| compound | space group | case | method | remark | result |
|---|---|---|---|---|---|
| monoclinic HfO2 | P21/c | N on O's site next to Nb on Hf's site, charge +1, spin 1/2, on the O site with 3 Hf at a mean 2.08 Å, about C1 symmetry | HSE06 hybrid DFT | this charge is never the stable one | net unpaired spin on all hafnium atoms combined 0.00 electrons; net unpaired spin on all nitrogen atoms combined 0.83 electrons; net unpaired spin on all niobium atoms combined -0.02 electrons; net unpaired spin on all oxygen atoms combined 0.19 electrons |
| diamond cubic silicon | Fd-3m, no. 227 | indium–indium complex (In_Si–In_Si), lowest-energy configuration for each charge state | DD-r²SCAN | - | relaxation volume ΔV_rel of the 0 charge state 22.6 Å3; strain derivative of the formation energy in charge state 0 under tensile biaxial strain in the (001) plane -177 meV/%; dE_f/dε for uniaxial stress ∥ [110] (ε > 0 in tension, q = 0, min. over orientations) -139 meV/%; strain sensitivity of the defect formation energy under [110] uniaxial tensile stress, signed maximum over orientations (q = 0) -27 meV/% |
| gallium vacancy near the heterointerface of pseudomorphic Al0.25Ga0.75N grown on GaN(0001) | - | 1.6 Å into the Al0.25Ga0.75N from interface 1, the Ga face, (0001), of GaN against Al0.25Ga0.75N, at a site bonded to 4 N, Fermi level at the VBM of GaN, against α-Ga | HSE06 hybrid DFT | one site in one model; a broken-symmetry spin state; a hybrid's energy for a metal is a doubtful reference; not checked against measurements | defect formation energy in charge state +1 7.14 eV |
| gaseous SiHEt2 | - | name: diethylhydridosilicon | binary-encounter-Bethe (BEB) theory on G0W0 levels//ωB97X-D3(BJ) | not checked against measurements | total electron-impact ionization cross section at 50 eV 15.9 Å²; total electron-impact ionization cross section at 70 eV 16.4 Å²; total electron-impact ionization cross section at 100 eV 15.6 Å²; total electron-impact ionization cross section at 200 eV 12.0 Å²; total electron-impact ionization cross section at 500 eV 6.84 Å²; total electron-impact ionization cross section at 1000 eV 4.10 Å² |
| amorphous indium-zinc oxide (1:2 In:Zn) | - | O atom (neighbours Zn at 1.89 Å (which has 4 O), Zn at 1.92 Å (4 O), Zn at 2.04 Å (3 O), Zn at 2.10 Å (4 O); 2.46 Å from the defect) at an O vacancy holding one H (charge -1; as H on metal; the missing O was bonded to 4 Zn; nearest metals Zn at 1.6 Å, Zn at 1.6 Å, Zn at 1.8 Å, Zn at 2.1 Å and Zn at 3.3 Å) | LAK on r²SCAN geometries | such values missed their lab check; a learned potential made the glass; it may ionize in a larger cell; metals trap two of the electrons, and in HSE06 such forms are almost never as stable as charge +1 | C_Q(¹⁷O) -2.21 MHz; asymmetry parameter η of the electric field gradient tensor 0.32 |
| free-standing (001) slab of monoclinic (P21/c) HfO2 with 6 cation layers | - | p(2×1), clean surfaces, 1 Ce on Hf sites per 53 Å², dopants one cation layer below the surface | one-shot HSE06 on r²SCAN+rVV10 orbitals and geometries | not checked against measurements; the k-mesh can miss a band edge | vacuum level on the side nearer the dopants minus the valence band edge energy 8.15 eV; energy from the valence band maximum to the vacuum level at the far face 8.17 eV; χ (dopant-side surface) 3.54 eV; surface electron affinity on the side of the slab furthest from the dopant atoms 3.57 eV; computed band gap (counting any surface states) 4.61 eV |
| one adsorbed F atom on an Au(111) substrate | - | - | RPBE | not checked against measurements | adsorption energy relative to the free atom (negative = bound) -2.677 eV |
| hydroxylated MgO(111), with 13.1 bridging OH per nm², after replacing 1.1 OH per nm² by Br | - | reaction OH(surface) + HBr(g) → Br(surface) + H2O(g), 0.92 nm² cell | rev-vdW-DF2//r²SCAN+rVV10 | not checked against measurements | mean energy of reaction for building up this coverage from zero -0.37 eV |
| WCl5/hydroxylated wz-ZnO(0001) with a bridging OH coverage of 5.6 nm⁻² | - | undissociated, 0.92 molecules/nm² | r²SCAN+rVV10 | not checked against measurements; the slab has an unscreened polarization field; at best metastable, as a reacted form is lower in r2SCAN+rVV10; a bond of the surface opens | Ead (negative values indicate attraction to the surface) -4.66 eV |
| Sn(NMe2)4 adsorbed on a free monolayer of h-BN | - | undissociated, 0.74 molecules/nm² | RPBE-D3//r²SCAN+rVV10 | not checked against measurements | Ead (negative values indicate attraction to the surface) -0.62 eV |
| hydroxylated monoclinic ZrO2(001), with 7.5 bridging OH per nm², after adsorbing 7.5 HF per nm² | - | reaction HF(g) → HF(surface, split or whole), 1.07 nm² cell | RPA@PBEsol//r²SCAN+rVV10 | not checked against measurements; a rebuilt layer, which a real surface needn't reach | mean energy of reaction for building up this coverage from zero -1.27 eV |
| amorphous indium gallium zinc oxide with an atomic ratio of In:Ga:Zn = 1:1:4 | - | Zn atom (neighbours O at 1.94, 2.00, 2.09 and 2.20 Å; H at 1.81 Å; nearest metal Zn at 2.82 Å; 1.81 Å from the defect) at interstitial H (charge -1; as H on metal; nearest metals Zn at 1.8 Å, Ga at 1.8 Å, Zn at 2.2 Å, Zn at 2.5 Å and Zn at 2.7 Å) | r2SCAN meta-GGA | such values missed their lab check; a learned potential made the glass; usually not the lowest form at this charge | electric quadrupole interaction constant C_Q(⁶⁷Zn) 25.1 MHz; asymmetry parameter η of the electric field gradient tensor 0.55 |
| O3 on the (111) surface of iridium precovered with 7.8 CO species per nm² | - | surface cell area 1.03 nm² | rev-vdW-DF2 | the layer rearranges into a higher form than its reference, and a lower one may exist; an adsorbed state may be short-lived; it may split as it lands | minimum adsorbate–surface O–Ir distance 2.00 Å; d_max(O-O) within the adsorbate 1.44 Å |
| SnGeSeTe monolayer of the SnS structure type whose top side carries Ge and Te and whose bottom side carries Sn and Se | - | polar displacement along the cell diagonal, own relaxed lattice | r2SCAN meta-GGA | not checked against measurements | total energy with respect to the polar structure 31.49 meV per 4-atom cell |
| single cobalt adatom on the (111) surface of platinum with quarter-monolayer iodine coverage | - | - | RPBE | the same calculation in r2SCAN+rVV10 missed its lab check on metal adatoms; the adatom is metastable, as it's lower once it enters or rearranges the surface; the added element's arrangement is assumed | adsorption energy relative to the free atom (negative = bound) -3.966 eV |
| the reaction MoO2Br2* → MoOBr2* + O* on Si-terminated tetragonal MoSi2(112) precovered with 4.0 N(CH3)2 per nm² | - | 1.24 nm² cell | RPBE//rev-vdW-DF2 | the surface itself rearranges; any barrier to entering the layer is left out | transition-state energy referenced to the vapour-phase reactant 0.49 eV |
| amorphous indium gallium zinc oxide with an atomic ratio of In:Ga:Zn = 1:2:1 | - | In atom (bonded to 6 O at 2.14 to 2.29 Å), quenched sample no. 7, free of defects | LAK on r²SCAN geometries | such values missed their lab check, which had only other elements; a learned potential made the glass | ¹¹⁵In C_Q -141 MHz |
| a Si vacancy near the interface of Si4O5N2 on Si(001) | - | 1.0 Å into the Si from interface 1, at a site bonded to 1 O + 3 Si | HISS | one site in one model; a nearby site is lower; a lower state of another sort isn't counted; the same calculation in HSE06 missed its lab check | defect effective U parameter centered on charge state 0 0.87 eV |
| amorphous indium-zinc oxide (1:5 In:Zn) | - | O atom (bonded to 4 Zn; 2.76 Å from the defect) at an O vacancy with one H 3.5 Å away (charge -1; as H on metal; the missing O was bonded to 1 In and 3 Zn; the metals nearest to the vacant site are In at 1.6 Å, Zn at 1.9 Å, Zn at 2.6 Å, Zn at 2.6 Å and Zn at 3.0 Å) | HSE06 on r²SCAN geometries | such values missed their lab check; a learned potential made the glass; metals trap two of the electrons, and in HSE06 such forms are almost never as stable as charge +1; includes a lasting rearrangement of the glass | C_Q(¹⁷O) 1.93 MHz |
| amorphous Ga2O3 | - | O atom (of a hydroxyl; neighbours Ga at 1.88 Å (which has 4 O), Ga at 1.94 Å (5 O); H at 0.976 Å; 0.98 Å from the defect) at interstitial H (charge +1; as a hydroxyl; nearest metals Ga at 2.4 Å, Ga at 2.5 Å, Ga at 3.0 Å, Ga at 3.1 Å and Ga at 3.2 Å) | r²SCAN ΔSCF | a learned potential made the glass; without the cell's charged background, about 0.2 eV higher per unit of positive charge | O 1s XPS binding energy shift vs. the mean over O atoms in the defect-free film 1.97 eV |
| silicon carbodiimide nitride | Aea2, no. 41 | molybdenum on the silicon site (Mo_Si), chemical potentials referenced to the elemental phases | rev-vdW-DF2 with HSE06 band edges | not checked against measurements | formation energy with the Fermi level at midgap 4.31 eV; most stable charge state with the Fermi level at midgap 0.00 e |
| OH-terminated α-cristobalite SiO2(101) with 4.9 single Si-OH groups per nm² | - | band of the rock of CH3 bonded to Si (mixed with the antisymmetric Si-C stretch of CH3 bonded to Si; the 2nd highest in wavenumber of 3 such; 2 modes per cell) at the reacting site before the step O-SiMe3* + SiH2Cl2 → O-SiH2Cl* + SiMe3Cl (earlier: SiMe3(NMe2) binds at O-H and loses NMe2 as HNMe2), cell area 1.6 nm² | rev-vdW-DF2 | such values missed their lab check in r2SCAN+rVV10 | intensity-weighted mean harmonic frequency 747 cm-1 |
| silicon carbide | P63mc, no. 186 | C replacing Si at an edge-type threading dislocation with an a-type Burgers vector, 4H, Burgers vector b = 1/3⟨11-20⟩, dislocation line ∥ [0001], (1-100) glide plane, most stable core found, one defect every 10.1 Å along the dislocation | r2SCAN meta-GGA | this method missed its lab check in Si; the core shifts or is rebuilt, so it depends on the defects' spacing; may not be converged with the cell's size; a better reconstructed core would probably bind less | segregation energy to the dislocation with EF at VBM + 0.69 eV, sign chosen so that positive means attraction 4.14 eV; segregation energy to the dislocation with EF at VBM + 1.38 eV, sign chosen so that positive means attraction 4.14 eV |
| AlMe2(OiPr) adsorbed on W(110), with half a layer of O in threefold hollows (2×1) | - | undissociated, 0.88 molecules/nm² | r²SCAN+rVV10 | not checked against measurements; counts from the monomer, though the vapour can be largely dimers; at best metastable, as a reacted form is lower in r2SCAN+rVV10 | Ead (negative values indicate attraction to the surface) -2.44 eV |